First-principles data

Q: What does r²SCAN give for W2Mn3Si in P63/mmc?
A: The shear modulus is 158 GPa, the Young's modulus is 391 GPa, the Poisson ratio is 0.24, the density is 12.2 g/cm³, the hydrostatic bulk modulus is 253 GPa and the universal anisotropy index is 0.10.